DFT results

## PdPtH6 (No. 148)
hybrid DFT (HSE06) results
E_form: 0.06 eV per atom